When an isolated sheet of orthorhombic zirconium pentatelluride (Cmcm) (2-layer) is calculated with DFT (LDA) (remark: doubtful), the cleavage energy is 0.16 J/m2.

We ran DFT (r2SCAN) on zincblende Si₀.₅Ge₀.₅ (F-43m) and found that its lattice constant a is 5.544 Å, its density is 3.925 g/cm³, its mean distance to the nearest neighbour is 2.401 Å and its shortest distance between two atoms other than H is 2.401 Å.

We ran DFT (LDA) on a Pb substitutional on Ga (site 3 of 4) in trigonal Ga₂AlP₃ (P3m1) (1 in every 12 substituted) and found that its calculated widest gap near the Fermi level is 0.911 eV and its calculated gap between filled and empty levels is 0.000 eV.

We ran PW91 on the monoclinic tantalum diarsenide(100) surface (C2/m) (thickness t = 8.1 Å) and found that its work function is 4.64 eV.

We ran DFT (LDA) on a F substitutional on O (next to 1 Al and 2 Nb) in orthorhombic aluminum niobate (Cmmm) (1 in every 16 substituted) and found that its substitution energy is -0.20 eV.

As measured, BaS (cubic, Fm-3m) has an electron affinity of 0.84 eV (800 K). When the (11-20) surface of BaS (P63/mmc) (8.7 Å film) is calculated with DFT-PBE, the electron affinity is 1.98 eV.

When orthorhombic TiSnS₄ (Imma) is calculated with DFT-PBEsol, the formation energy is -0.91 eV/atom.

We ran DFT-PBE on the (010) surface of B5N2P3 (Imm2) (14.8 Å film) and found that its work function is 5.17 eV.

In the lab, Ni (Fm-3m) shows a mean surface energy of 2.28 J/m² (solid-vapor surface). We ran DFT-PBE on the (0001) surface of hcp Ni (P63/mmc) (8.0 Å film) (remark: doubtful: it includes the strain energy of another functional's geometry) and found that its surface energy is 1.79 J/m2.

We ran DFT-PBE on a Ca substitutional on Rb in tetragonal RbZn₄As₃ (P4/mmm) (1 in every 4 substituted) and found that its lattice constant a is 4.255 Å, its lattice constant c is 10.24 Å, its mean distance from the doped site to its 20 nearest neighbours is 4.030 Å and its change in volume per atom is -0.677 %.

We ran DFT-PBE on an As substitutional on O (site 1 of 3) in orthorhombic tantalum pentoxide (Pbam) (1 in every 20 substituted) (remark: doubtful: it includes the strain energy of another functional's geometry) and found that its substitution energy is 5.33 eV.

When a sheet of MoTe2 is calculated with DFT (LDA), the work function is 4.76 eV.

When a neutral missing Ge atom (site 1 of 3) in monoclinic ordered Ge₁.₅Si₁.₅N₄ (Pm) (supercell size: 28 atoms) is calculated with DFT-PBE, the mean outward shift of the defect site's first shell of neighbours is -0.030 Å and the largest shift of a host atom is 0.205 Å.

When the orthorhombic ordered Sn₀.₅Si₀.₅(100) surface (Pmma) (slab thickness 4.3 Å, H-passivated) is calculated with DFT-PBE, the surface energy relative to the bulk and H2 molecules is 0.251 J/m².

When a neutral Se vacancy in Hg2SSe (P3m1) (36-atom cell, from the pure elements) is calculated with PET-MAD-S 1.6 (machine-learned potential), the formation energy is 1.93 eV.

When the monoclinic CoNbO₄(100) surface (C2/m) (thickness t = 5.8 Å) is calculated with BLYP, the calculated band gap is 0.24 eV.